DFT (r2SCAN) gives In<sub>2</sub>Te (R-3m) (at 6 GPa) a lowest optical phonon frequency at Γ (imaginary shown as negative) of 58.01 cm^-1. DFT (PBEsol) predicts that Ni<sub>5</sub>Fe (P-6m2) has a lowest optical phonon frequency at Γ (imaginary shown as negative) of 71.16 cm^-1. PET-OMat-S (machine-learned potential) gives Zr<sub>4</sub>Hf (I4/m) an average volume per atom of 23.1 Å^3/atom. HSEsol gives PdYGe<sub>2</sub> (R-3m) a N(E) within ~0.2 eV of E<sub>F</sub> of 0.263 states/eV per atom and a mean Fermi velocity ⟨v<sub>F</sub>⟩ of 7.140 10⁵ m/s. hybrid DFT (HSE06) predicts that ScBaSiF (P4/nmm) has a theoretical E<sub>g</sub> of 1.37 eV. OFR2 predicts that AgMnF₆ (R3̄) (keeping the ReAgF₆ lattice) has a N(E) within ~0.2 eV of E<sub>F</sub> of 0.740 states/eV per atom, a spin polarisation in the vicinity of the Fermi level of 99.40 % and a maximum spin magnetic moment on a single atom of 2.443 μB. DFT (r2SCAN) predicts that NiPtIrTi (Pmmm) has a N(E) within ~0.2 eV of E<sub>F</sub> of 0.750 states/eV per atom and a mean Fermi velocity ⟨v<sub>F</sub>⟩ of 2.886 10⁵ m/s. SG4 predicts that Cu<sub>3</sub>Ti (P4/mmm) has an average volume per atom of 12.6 Å^3/atom. DFT (PBEsol) predicts that MgCuRhSc (F-43m) has a c<sub>44</sub> of 55.37 GPa, an unscreened plasma energy averaged over polarisation directions of 5.723 eV, an orientation-averaged ρλ product of 8.438 10⁻¹⁶ Ω m², a ν<sub>VRH</sub> of 0.357, a speed of sound (longitudinal, polycrystalline) of 5.041 km s⁻¹ and a transverse wave speed c<sub>T</sub> in a polycrystalline solid of 2.377 km s⁻¹. PET-OMAD-S (machine-learned potential) predicts that Al<sub>2</sub>Li<sub>2</sub>Se<sub>3</sub>Te (C2) has an average volume per atom of 24.4 Å^3/atom. DFT (PBEsol) gives tetragonal barium peroxide (I4/mmm) (-1.5% uniaxial strain along [110]) a theoretical E<sub>g</sub> (direct) of 2.108 eV. DFT (r2SCAN) gives ScAcTeO<sub>6</sub> (P312) (remark: without LO-TO splitting) a highest optical phonon frequency at Γ of 699 cm^-1.